Sn₃Ba₂ (Immm), biaxially strained by +1.6% in the (010) plane; DFT (PBEsol); D(E) averaged from about 0.2 eV below to about 0.2 eV above EF: 0.567 states/eV per atom; energy difference ΔE with respect to the unstrained lattice: 3.310 meV per atom; mean biaxial stress (tension positive): 0.999 GPa
Ru₂PbSrO₆ (I4̄2m); r2SCAN+rVV10; D(E) averaged from about 0.2 eV below to about 0.2 eV above EF: 0.279 states/eV per atom; spin polarization P close to the Fermi level: -78.86 %; maximum site-projected spin moment: 1.127 μ_B
IrTi₂HfSi₄ (Pm), ε_biax = +3% in the (001) plane, all other strains zero; DFT (PBE); D(E) averaged from about 0.2 eV below to about 0.2 eV above EF: 0.520 states/eV per atom
Pt6GeIn (P4/mmm), at 1.5 GPa; r2SCAN meta-GGA; D(E) averaged from about 0.2 eV below to about 0.2 eV above EF: 0.477 states/eV per atom